Simulation summary

formula & symmetry & theory & density ρ [g/cc] & energy relative to the most stable decomposition products [meV/atom] \\
\hline
gold indium oxide (AuInO$_{2}$) & P6$_{3}$/mmc, hexagonal & r2SCAN meta-GGA & 9.67 & 9 \\